DFT results

According to PBE, HgVLu [No. 42] ((010)-plane biaxial strain: -1%) has a magnetic moment per atom of 0.00 μB/atom.
According to LDA, NbCr3Ta2C6 [No. 47] (uniaxially strained by +0.75% along [010]) has a magnetic moment per atom of 0.39 μB/atom.